With PBE0+SOC, we obtain for lithium indium ditelluride (LiInTe2) (No. 164) (at 2 GPa) (remark: without LO-TO splitting) a highest optical phonon frequency at Γ of 265 cm⁻¹. With PET-MAD-S 1.6 (machine-learned potential), we obtain for ordered Si0.5Ge0.125Sn0.375 (No. 35) (+1.5% isotropic strain within the (001) plane) (remark: without LO-TO splitting) a highest optical phonon frequency at Γ of 422 cm⁻¹. Calculations on MnRh2Ti (No. 225) (cell parameters taken from MnRh2Ga) with SevenNet-0 (machine-learned potential) (remark: without LO-TO splitting) yield a highest optical phonon frequency at Γ of 192 cm⁻¹. With r2SCAN, we obtain for ordered Zn0.5Cd0.5SnP1.5As0.5 (No. 1) (-1% isotropic strain within the (001) plane) (remark: without LO-TO splitting) a highest optical phonon frequency at Γ of 344 cm⁻¹.